formula; space group; case; method; result
CoNi2Se4; C2/m; -0.5% biaxial strain in the (010) plane; r2SCAN meta-GGA; "N(E) within ~0.2 eV of EF 0.578 states/eV per atom; strain energy 0.473 meV per atom; average of the two in-plane principal stresses (tension taken as positive) -0.784 GPa"
Ca2Cd3Cu2; C2/m, No. 12; -1.6% biaxial strain in the (001) plane; DFT (PBEsol); "N(E) within ~0.2 eV of EF 0.441 states/eV per atom; strain energy 2.823 meV per atom; average of the two in-plane principal stresses (tension taken as positive) -1.307 GPa"
ordered Mg0.5Hg0.5S0.75Te0.25; Pmmm, No. 47; -; TM; N(E) within ~0.2 eV of EF 0.163 states/eV per atom
AlB2-type HfB2; P6/mmm; +2% uniaxial strain along [1-100]; r2SCAN-L; "N(E) within ~0.2 eV of EF 0.107 states/eV per atom; strain energy 6.568 meV per atom; σ (uniaxial, tension positive) 10.75 GPa"
TaCoNi2; Pmmn, No. 59; -; r2SCAN meta-GGA; "N(E) within ~0.2 eV of EF 0.550 states/eV per atom; relative energy vs. the Amm2 polymorph 29.07 meV per atom"
Ti2Ru7; Fmmm, No. 69; -; rMS-RPBEl; N(E) within ~0.2 eV of EF 1.233 states/eV per atom
Mo2Au; I4/mmm, No. 139; at 20 GPa; HSEsol; "N(E) within ~0.2 eV of EF 0.483 states/eV per atom; Fermi-surface average of vF 7.251 10⁵ m/s"
La4FeAg2; C2/m; at 6 GPa; DFT (PBEsol); N(E) within ~0.2 eV of EF 0.925 states/eV per atom